| Formula | Symmetry | System | Method | Remark | Result |
|---|---|---|---|---|---|
| CuNb₂Se₆ | C2/m | 2D form, 1L | vdW-DF-cx | - | theoretical band gap 0.00 eV |
| Ba₂NbIrO₆ | Fm3̄m | strontium at the barium position (Sr_Ba), 1 out of 8 | LDA | - | theoretical widest gap near the Fermi level 1.118 eV; theoretical gap between filled and empty levels 1.118 eV |
| BaAg₄As₂(001) surface | P4₂/mnm | d_slab = 4.3 Å | vdW-DF2 | doubtful: it includes the strain energy of another functional's geometry | surface energy 0.56 J/m2 |
| Sr₂CaCu₂ | P4/mbm | yttrium at the calcium position (Y_Ca), 1 out of 6 | WC | doubtful: it includes the strain energy of another functional's geometry | substitution energy 0.31 eV |
| Ca₂FeIrO₆ | C2/m | neutral missing oxygen atom (V_O) (3-fold site), 40-atom host supercell | optPBE-vdW | not the ground state; doubtful | density of states within about 0.4 eV of the Fermi level 0.584 states/eV per atom; spin polarisation near the Fermi level 26.15 %; net spin moment of the cell 12.72 μB; largest spin moment on one atom 3.478 μB |
| BaCaHgBi₂(010) surface | Cmc2₁ | d_slab = 9.3 Å | HISS+SOC | - | electron affinity 1.85 eV |
| SnGe₅Te₆ | Cm | neutral tellurium self-interstitial (Teᵢ), 36-atom host supercell | HSE06 | - | theoretical widest gap near the Fermi level 0.268 eV; theoretical gap between filled and empty levels 0.268 eV |
| Ti₄Ru₅Ga(110) surface | P4/mmm | d_slab = 8.6 Å | PBEsol | - | theoretical band gap 0.00 eV |
| Sr₂Ca₂Zn₃ | R3̄m | - | r2SCAN | - | volume 30.6 Å³/atom |
| MgCdZn₂Te₄ | Amm2 | copper at the zinc position (Cu_Zn), 1 out of 8 | MGGAC | - | theoretical widest gap near the Fermi level 2.365 eV; theoretical gap between filled and empty levels 0.000 eV |
| CsKPt₂O₄(010) surface | Amm2 | d_slab = 10.2 Å | HSE06 | doubtful: it includes the strain energy of another functional's geometry | surface energy 0.12 J/m2 |
| Ta₂CN | P6̄m2 | neutral missing carbon atom (V_C), 36-atom supercell, elemental reference states | r2SCAN | - | formation energy 2.01 eV |
| Th₄N₂Bi₂SO | C222 | - | OFR2 | - | volume 22.8 Å³/atom |
| Mn₅Ga₆ | Immm | - | LDA+SOC | - | theoretical band gap 0.00 eV |
| Mg₂VO₄ | Fd3̄m | indium at the magnesium position (In_Mg), 1 out of 8 | HSE06 | doubtful: the cell's symmetry or starting geometry may have kept it from a lower structure | density of states within about 0.4 eV of the Fermi level 0.077 states/eV per atom; largest spin moment on one atom 1.599 μB |
| wurtzite-stannite Cu2ZnGeS4 | Pmn21 | Bi substituting for S (site 1 of 3), 1 in 16 | PBEsol | - | substitution energy 2.56 eV |